DFT results

orthorhombic Ni2TiB4 (001) surface in #71
functional: DFT (r2SCAN)
r2SCAN-calculated energy of nondissociative adsorption of H2O: -0.54 eV

monoclinic Pt2MnSe6 in #12
functional: r²SCAN+rVV10
remark: the magnetic order is undecided
maximum local magnetic moment: 3.39 μ_B
volume magnetization μ_0M: 0.19 T
absolute DOS spin polarization at E_F: 67 %
E(lowest non-FM order) − E(FM): 3 meV per magnetic atom